Computed values

Within rev-vdW-DF2, VTi2S2Se4 (P3m1) is found to have a formation enthalpy of -0.98 eV per atom.
Within DFT-PBEsol, MnFe₂Pd₂Ni₇ (Pmm2, No. 25) is found to have a formation enthalpy of -0.07 eV per atom.
Cu₃AgAl₄O₈ (R3̄m, No. 166) was studied in BLYP+D3(BJ), where its formation enthalpy equals -2.23 eV per atom.
Sr₃SiH₂ (Cmcm, No. 63) was studied in rev-vdW-DF2 (remark: doubtful: it includes the strain energy of another functional's geometry), where its formation enthalpy equals -0.46 eV per atom.